{"formula": "cubic RhAl (rhodium aluminide)", "sg": "Pm-3m", "case": "freestanding 0.74 nm thick membrane with (100) surface orientation, made, atomic layers: 5, termination: Al on both faces", "xc": "DFT-r2SCAN", "remark": "not checked against measurements; magnetic here, unlike the bulk, perhaps spuriously", "formation energy per atom relative to the bulk compound at 0 K (chemical potential of excess atoms taken from aluminum metal) [eV atom⁻¹]": 0.369, "surface energy per nominal area at 0 K (excess atoms referenced to Al metal) [J/m^2]": 1.67}
{"formula": "hydroxylated monoclinic ZrO2(-111), with 4.5 bridging OH per nm²", "case": "reaction O-Zr(C5H5)(NMe2)2* → O-Zr(C5H5)(NMeCH2)* + HNMe2 (hydrogen transfer between ligands; following O-H* + ZrCp(NMe2)3 → O-Zr(C5H5)(NMe2)2* + HNMe2; the grafted Zr is bonded to two O of the surface), 1.33 nm² cell", "xc": "transition-state theory on rev-vdW-DF2//r2SCAN+rVV10", "remark": "not checked against measurements; the products lie above the transition state", "log k (base 10, s⁻¹), 100 °C": -11.7, "log k (base 10, s⁻¹), 200 °C": -6.5, "log k (base 10, s⁻¹), 300 °C": -3.1, "log k (base 10, s⁻¹), 400 °C": -0.7}